Calculated properties

PBE predicts that a Si atom occupying a Bi lattice site in Cs2AgBiCl6 double perovskite (1 in 4) has a substitution energy of 1.35 eV.